Simulation summary

| compound | space group | functional | largest atomic moment [μB] | magnetisation [T] | size of the spin polarisation at Fermi level [%] | lead of parallel spins over the best other order [meV per magnetic atom] |
|---|---|---|---|---|---|---|
| Cr3Se8 | R-3 | r²SCAN | 2.84 | 0.41 | 13 | 35 |